Computed values

We ran HSE06 on r2SCAN geometries on an O atom (bonded to 3 In and 1 Zn; 3.18 Å from the defect) at an O vacancy (charge 0; the missing O was bonded to 1 In, 1 Ga and 2 Zn; nearest metals Ga at 1.7 Å, Zn at 1.9 Å, Zn at 2.0 Å, In at 2.9 Å and Ga at 3.2 Å) in amorphous InGaZnO_x (In/Ga/Zn molar ratio 4/2/3) (remark: such values missed their lab check; a learned potential made the glass) and found that its nuclear quadrupole coupling constant C_Q of ¹⁷O is 3.27 MHz.